Q: What does r2SCAN meta-GGA give for a Ga atom (bonded to 4 O; 3.99 Å from the defect) at an O vacancy (charge +2; the missing O was bonded to 1 Ga and 2 Zn; nearest metals Ga at 2.5 Å, Zn at 2.8 Å, Zn at 2.9 Å, In at 3.0 Å and Ga at 3.7 Å) in low-density non-crystalline InGaZnO4 (mass density 4.75 g/cm³) (remark: such values missed their lab check; a learned potential made the glass)?
A: The NQCC C_Q for Ga-71 is 12.1 MHz and the asymmetry ηQ of the quadrupole coupling tensor is 0.69.

Task: estimate the HSE06 on r2SCAN geometries result for a Ga atom (bonded to 4 O at 1.83 to 1.91 Å) in non-crystalline Ga2O3 (defect-free, quenched sample 2) (remark: such values missed their lab check; a learned potential made the glass).
Answer: NQCC C_Q for Ga-71 16.6 MHz

Task: estimate the LAK on r2SCAN geometries result for a Ga atom (bonded to 5 O; 2.47 Å from the defect) at an O vacancy holding two H (charge +2; as one H on metal and a hydroxyl; the missing O was bonded to 1 In, 1 Ga and 2 Zn; nearest metals Ga at 1.7 Å, Zn at 2.1 Å, Zn at 2.3 Å, In at 2.8 Å and Ga at 3.5 Å) in amorphous In-Ga-Zn oxide (In:Ga:Zn = 1:3:2) (remark: such values missed their lab check; a learned potential made the glass).
Answer: NQCC C_Q for Ga-71 -13.9 MHz

Q: What does LAK on r2SCAN geometries give for a Ga atom (bonded to 4 O; 3.91 Å from the defect) at an O vacancy holding one H (charge -1; as H on metal; the missing O was bonded to 3 Ga; nearest metals Ga at 1.5 Å, Ga at 1.7 Å, Ga at 2.1 Å, Ga at 3.2 Å and Ga at 3.4 Å) in a-Ga-Zn-O (cation ratio Ga:Zn = 5:1) (remark: such values missed their lab check; a learned potential made the glass; metals trap two of the electrons, and in HSE06 such forms are almost never as stable as charge +1)?
A: The NQCC C_Q for Ga-71 is -6.8 MHz.

Q: What does r2SCAN meta-GGA give for a Ga atom (bonded to 4 O; to 5 O without the defect; 2.96 Å from the defect) at interstitial H (charge -1; as a hydroxyl; nearest metals Ga at 2.5 Å, Ga at 2.5 Å, Ga at 2.7 Å, Ga at 3.0 Å and Ga at 3.1 Å) in a-In-Ga-O (cation ratio In:Ga = 1:5) (remark: such values missed their lab check; a learned potential made the glass; metals trap two of the electrons, and in HSE06 such forms are almost never as stable as charge +1; includes a lasting rearrangement of the glass)?
A: The NQCC C_Q for Ga-71 is 13.7 MHz and the asymmetry ηQ of the quadrupole coupling tensor is 0.64.